HSE run on monoclinic HfO₂, Nᵢ, N↑ − N↓ equivalent to 0 μB at q = -1 and 1 μB at q = -2 (remark: one charge is never the lowest (negative U); such energies were too low in their lab check) finished: vertical optical ionization energy, electron to the conduction band, initial charge state -2 = 4.27 eV
transition-state theory on rev-vdW-DF2//r2SCAN+rVV10 (no better than guessing on published processes) run on bare Mo(110) vs. monoclinic ZrO₂(1̄11) hydroxylated to 4.5 nm⁻² bridging OH, initial uptake of MoO2Cl2 after the inhibitor acetylacetone (enol) (100 Pa; a full layer wherever it stays), precursor pressure of 10 Pa (remark: this method missed its lab check on sticking probabilities; first steps on ideal surfaces, not a film's selectivity; this approach missed its lab check on selectivity; uptake on Mo(110) is rough; uptake on ZrO2 may be too low) finished: log10 of the uptake rate ratio of Mo(110) to ZrO₂ at 400 °C = 3.2